PBEsol predicts that BaSn₄Sb₂ [#166] (remark: doubtful) has a mean density of states in a window of roughly ±0.4 eV centred on EF of 0.547 states/eV per atom.
PBEsol predicts that ordered Ga₀.₅Al₀.₅As [#1] has a computed largest spacing between adjacent energy levels near the Fermi level of 0.894 eV and a computed HOMO-LUMO energy gap ΔEHL of 0.894 eV.
r2SCAN gives the neutral point defect V(O) (next to 3 Cu and 1 Mg) in MgCu₂O₄ [#74] (28-atom cell) (remark: doubtful) an average outward movement of the atoms coordinating the defect site of 0.225 Å and a maximum atomic displacement in the host lattice of 0.666 Å.
rev-vdW-DF2 gives the point defect Mo(Ti) in C15 TiCr₂ (1 in 8) a mean density of states in a window of roughly ±0.4 eV centred on EF of 0.728 states/eV per atom.